Calculated properties

At the r²SCAN+rVV10//rev-vdW-DF2 level, CCHCHC* → 2 CHC* on Ru(10-11) (remark: the same calculation in rev-vdW-DF2 missed its lab check) shows an ETS − EIS, with the adsorbed reactant as initial state of 1.52 eV.
According to rev-vdW-DF2, the reaction CH3CH2C* → CH3CHC* + H* on Co(0001) (remark: this method missed its lab check) has an ETS − EIS, with the adsorbed reactant as initial state of 0.58 eV.
At the r²SCAN+rVV10//rev-vdW-DF2 level, the reaction CH2NC* → CHNC* + H* on Sc/Si-terminated ScSi(010) (axes c < a < b) (remark: the same calculation in rev-vdW-DF2 missed its lab check) shows an ETS − EIS, with the adsorbed reactant as initial state of 1.16 eV.
At the rev-vdW-DF2 level, surface decomposition of CH2OH* to CHOH* + H* on the Si termination of NbSi2(10-12) (remark: this method missed its lab check) shows an ETS − EIS, with the adsorbed reactant as initial state of 1.10 eV.
At the RPBE//rev-vdW-DF2 level, the elementary step CH3CCHC(CH2)O* → CH3CCHCCH2* + O* at the Co/Si-terminated (100) surface of CoSi shows an ETS − EIS, with the adsorbed reactant as initial state of 1.15 eV.
At the optB88-vdW//rev-vdW-DF2 level, MoN(CO)3(ad) → Mo(CO)3(ad) + N(ad) on β-Mo2N(001) (Mo/N-terminated) (remark: the same calculation in rev-vdW-DF2 missed its lab check) shows an ETS − EIS, with the adsorbed reactant as initial state of 0.46 eV.
According to rev-vdW-DF2, Hf(N(CH3)2)* dissociating to Hf* + N(CH3)2* on HfN(100) terminated by both Hf and N (remark: this method missed its lab check; the program warned about an electronic state) has an ETS − EIS, with the adsorbed reactant as initial state of 1.23 eV.
According to r²SCAN+rVV10//rev-vdW-DF2, the reaction CNH* → CN* + H* on Rh(111) (remark: the same calculation in rev-vdW-DF2 missed its lab check; the slab's lower magnetic state isn't used) has an ETS − EIS, with the adsorbed reactant as initial state of 1.02 eV.
At the RPBE//rev-vdW-DF2 level, the cleavage of cyclo[CH(SiH2)CHCHCHCH]* to give C5H5* and SiH2* over Si-terminated IrSi(011) (unit cell with b < a < c) (remark: the saddle is mainly another motion than the bond's breaking) shows an ETS − EIS, with the adsorbed reactant as initial state of 0.62 eV.
According to optB88-vdW//rev-vdW-DF2, the elementary step CH2NH* → CHNH* + H* at the Al/Ni-terminated (110) surface of NiAl (remark: the same calculation in rev-vdW-DF2 missed its lab check) has an ETS − EIS, with the adsorbed reactant as initial state of 0.60 eV and an ETS relative to the gas-phase reactant of -0.62 eV.
According to r²SCAN+rVV10//rev-vdW-DF2, splitting of chemisorbed SiH3Cl into adsorbed SiH2Cl and a hydrogen adatom on Si-terminated MoSi2(112) with the tetragonal structure (remark: the same calculation in rev-vdW-DF2 missed its lab check) has an ETS − EIS, with the adsorbed reactant as initial state of 0.36 eV and an ETS relative to the gas-phase reactant of 0.01 eV.
At the optB88-vdW//rev-vdW-DF2 level, the reaction Ni(cyclo[CCHCHCHCH])(CH2CHCH2)* → Ni(CH2CHCH2)* + cyclo[CCHCHCHCH]* on Ni/Si-terminated NiSi(111) (remark: the same calculation in rev-vdW-DF2 missed its lab check; the barrier may be far too high, as the path may not begin at the reactant's lowest pose; DFT didn't follow the whole path) shows an ETS − EIS, with the adsorbed reactant as initial state of 0.49 eV.
According to RPBE//rev-vdW-DF2, the reaction MoCp(CO)2(NO)* → Mo(cyclo[CCHCHCHCH])(CO)2(NO)* + H* on Mo(110) precovered with 11.4 H per nm² (A = 1.75 nm²) (remark: an adsorbed state may be short-lived; the barrier may be too high, as the path starts above the reactants' lowest state) has an ETS − EIS, with the adsorbed reactant as initial state of 1.94 eV.
According to RPBE//rev-vdW-DF2, the CH2C(CH2)NC(CH3)NC(CH2)CH2* → CH2C(CH)NC(CH3)NC(CH2)CH2* + H* step on the Ni-terminated δ-Ni2Si(100) slab (axes b < a < c) has an ETS − EIS, with the adsorbed reactant as initial state of 0.99 eV.
At the RPBE//rev-vdW-DF2 level, the elementary step AlClI3* → AlClI2* + I* at the Al/Sc-terminated (111) surface of Al3Sc (remark: further bonds break past the saddle) shows an ETS − EIS, with the adsorbed reactant as initial state of 0.28 eV.
According to rev-vdW-DF2, the decomposition of adsorbed cyclo[C(CH3)(SiI2)CHCHCHCH] to adsorbed cyclo[C(CH3)(SiI)CHCHCHCH] and adsorbed I on Si-terminated PtSi(011) (cell axes b < a < c) (remark: this method missed its lab check; the saddle has no imaginary mode on a rigid slab) has an ETS − EIS, with the adsorbed reactant as initial state of 0.59 eV.